First-principles data

compound, symmetry, system, theory, remark, result
alpha-quartz SiO2, P3221, "P on Si's site next to interstitial H, net spin 1 μB at charge -1 and 0 μB at charge -2, in a metastable form at charge -2", HISS, one charge is never the lowest (negative U); the pair isn't bound at some charges; this method missed its lab check, transition level ε(-/2-) measured from the VBM 8.36 eV; transition level ε(-/2-) measured down from the CBM 0.61 eV
"NH2/NH-terminated β-Si3N4(10-10) (4.5 NH2 nm⁻², 4.5 NH nm⁻²)", -, "band of the Si-N stretch of NH2 bonded to Si (mixed with the motion of the slab's own bonds; one mode per cell) at the reacting site after the step N-H* + SiMe3(NMe2) → N-SiMe3* + HNMe2, lateral cell size 1.3 nm²", GGA-PBEsol, not checked against measurements; the product may have lower forms, "infrared intensity I_⊥ (per cell, field perpendicular to the surface plane) 0.4 km/mol"
otherwise H-covered AlN(0001), -, "reaction B(C2H5)3(g) + NH2* → NH(B(C2H5)2)* + C2H6(g) (exchange with a surface group; the two bonds swap partners) at a surface Al atom, H on three top atoms in four, a neighbouring Al bears H, 1.00 nm² cell", HSE06-D3(BJ)//r²SCAN+rVV10, not checked against measurements; the surface rearranged as it relaxed, "E_rxn (non-interacting reactants to non-interacting products) -1.53 eV; energy change on going from infinitely separated reactants to surface-bound products, before any desorb -1.75 eV; desorption energy E_des of the gaseous product 0.22 eV"
"fluorinated monoclinic ZrO2(-111), with 18.0 F per nm²", -, "reaction Zr* + 4 F* + 3 Hdmae(g) → Zr vacancy + ZrF(dmae)3(g) + 3 HF(g) (dmae = 2-dimethylaminoethoxide) at a top Zr atom (originally bonded to 6 F; already out on the surface, 6.4 Å from its lattice site), in a rebuilt form of the surface, 1.33 nm² cell", RPBE//r²SCAN+rVV10, "r2SCAN+rVV10 missed its lab check on which materials etch; the surface has many rebuilt forms, and lower ones may exist; the surface is metastable, as it has a lower form", net reaction energy per atom removed 2.70 eV
Al(CH3CH(CH2)CH3)* + H* = Al* + CH3CH(CH3)CH3* on Al-terminated Ni2Al3(10-11), -, -, RPBE//rev-vdW-DF2, this method puts whole depositions too far uphill, "surface reaction energy ΔE, each adsorbate in its own cell 0.07 eV"
"Si0.5Ge0.5(100)-(2×1), with one H on each dimer atom", -, "C atom (in C9H21O3Ti; bonded to H, O and 2 C; one of 3 alike) of the adsorbed product of the step Si-H* + Ti(OiPr)4 → Si-Ti(OiPr)3* + iPrOH, coverage 0.82 per nm²", PBEsol ΔSCF on r²SCAN+rVV10 geometries, not checked against measurements; one random arrangement of the alloy; the product may have lower forms, "core-level C 1s binding-energy shift (relative to C bonded to H, O and 2 C in gaseous Ti(OiPr)4) -0.42 eV"
cubic yttrium sesquioxide, -, "Fe on the Y site (Fe_Y), charge 0, spin 5/2, on the Y site with 6 O at a mean 2.28 Å, about S6 symmetry, nucleus: Fe with 6 O at 2.12 to 2.13 Å, part of the defect and with the most spin", PBEsol on HSE06 geometries, -, net unpaired spin inside the atomic Voronoi polyhedron 4.077 electrons
Sb substituting for Si at the metastable form of the coincidence interface of Si-terminated NiSi2(111) with N-terminated TiN(111), -, "interfacial solute density of one atom per 0.88 nm², 7:12 surface cells in coincidence at 10.9°, TiN side strained by -2.8% and -2.8%", r²SCAN, "not checked against measurements; an idealized interface, with no sites tried inside the TiN; the clean interface may be only metastable", "lowest segregation energy, referenced to a substitutional site in bulk NiSi2 (negative values favour segregation) -1.32 eV"